Computed values

| formula | experimental value | method | remark | conduction band offset ΔE_c (positive if lower in ZnTe) [eV] |
|---|---|---|---|---|
| ZnTe/GaSb heterostructure, coherently strained to (110)-oriented GaSb | the interface of GaSb with ZnTe: conduction band offset 1.25 eV (ZnTe's edge is the higher, (110) face, crystalline ZnTe on GaSb(110), photoemission) | HSE06+SOC | this method failed a lab check: barrier for electrons | -0.578 |